Computed values

initially bare Al(111), after adsorbing 10.9 O per nm², reaction 1/2 O2(g) → O(surface), 0.83 nm² cell | r²SCAN+rVV10 (remark: this method missed its lab check) | mean reaction energy (from zero up to this coverage): -4.99 eV | mean reaction energy (from 7.3 per nm² up to this coverage): -5.19 eV
initially bare Cu(111), after adsorbing 4.6 S per nm², reaction H2S(g) → S(surface) + H2(g), 0.66 nm² cell | rev-vdW-DF2//r²SCAN+rVV10 (remark: r2SCAN+rVV10 missed its lab check) | mean reaction energy (from zero up to this coverage): -1.21 eV
AlN(10-10), with one OH on each top Al and one H on each top N, after replacing 2.2 OH per nm² by Cl, reaction OH(surface) + 1/2 Cl2(g) → Cl(surface) + 1/2 O2(g) + 1/2 H2(g), 0.93 nm² cell | HSE06//r²SCAN+rVV10 (remark: not checked against measurements; the starting surface has a lower form) | mean reaction energy (from zero up to this coverage): 1.48 eV
Si(111), H-capped at every top Si atom, with Br in place of 5.2 H per nm², reaction H(surface) + 1/2 Br2(g) → Br(surface) + 1/2 H2(g), 1.15 nm² cell | r²SCAN+rVV10 (remark: this method missed its lab check on metals) | mean reaction energy (from zero up to this coverage): -1.42 eV
F-substituted a-HfO₂ (initially bare, 2.5 O nm⁻² replaced, 2 F for each), reaction O(surface) + F2(g) → 2 F(surface) + 1/2 O2(g), 1.20 nm² cell | RPBE//r²SCAN+rVV10 (remark: not checked against measurements; a rebuilt layer, which a real surface needn't reach; one patch of a glass that a learned potential made) | mean reaction energy (from zero up to this coverage): -5.01 eV
fluorinated α-Al2O3(0001), with 15.3 bridging F per nm², after replacing 4.4 O per nm² by 2 F each, reaction O(surface) + F2(g) → 2 F(surface) + 1/2 O2(g), 1.37 nm² cell | HSE06//r²SCAN+rVV10 (remark: not checked against measurements; a rebuilt layer, which a real surface needn't reach) | mean reaction energy (from zero up to this coverage): -3.81 eV
otherwise clean, siloxane-terminated (0001) surface of α-quartz SiO₂ at an adsorbed HCl coverage of 7.0 nm⁻², reaction HCl(g) → HCl(surface, split or whole), 1.44 nm² cell | r²SCAN+rVV10 (remark: not checked against measurements; a rebuilt layer, which a real surface needn't reach) | mean reaction energy (from zero up to this coverage): -0.63 eV | mean reaction energy (from 4.9 per nm² up to this coverage): -0.22 eV
clean Mo(110) surface after uptake of 4.8 S atoms/nm², reaction H2S(g) → S(surface) + H2(g), 0.84 nm² cell | RPBE//r²SCAN+rVV10 (remark: r2SCAN+rVV10 missed its lab check) | mean reaction energy (from zero up to this coverage): -2.53 eV
a-TiO₂(101) (a = anatase), initially bare, with 3.4 O per nm² each replaced by 2 Cl, reaction O(surface) + Cl2(g) → 2 Cl(surface) + 1/2 O2(g), 1.16 nm² cell | RPBE//r²SCAN+rVV10 (remark: not checked against measurements) | mean reaction energy (from zero up to this coverage): 0.37 eV
fluorinated bixbyite In₂O₃(111) slab with 3.4 F_bridge per nm² plus 4.5 adsorbed HF per nm², reaction HF(g) → HF(surface, split or whole), 1.78 nm² cell | RPBE//r²SCAN+rVV10 (remark: not checked against measurements; a rebuilt layer, which a real surface needn't reach) | mean reaction energy (from zero up to this coverage): -0.64 eV | mean reaction energy (from 3.4 per nm² up to this coverage): -0.65 eV
rearranged form of bare β-Si3N4(0001), after replacing 2 N by 3 O at 4.0 places per nm², reaction 2 N(surface) + 3 H2O(g) → 3 O(surface) + 2 NH3(g), 1.50 nm² cell | RPBE//r²SCAN+rVV10 (remark: not checked against measurements; a rebuilt layer, which a real surface needn't reach; its edge-sharing tetrahedra may be unusually reactive) | mean reaction energy (from zero up to this coverage): -4.71 eV | mean reaction energy (from 2.7 per nm² up to this coverage): -4.68 eV
initially bare Si0.5Ge0.5(100), with buckled dimers (p(2×2)), after adsorbing 6.5 HF per nm², reaction HF(g) → HF(surface, split or whole), 1.23 nm² cell | (RPA+rSE)@PBEsol//r²SCAN+rVV10 (remark: r2SCAN+rVV10 missed its lab check on metals; a rebuilt layer, which a real surface needn't reach; one random arrangement of the alloy) | mean reaction energy (from zero up to this coverage): -2.19 eV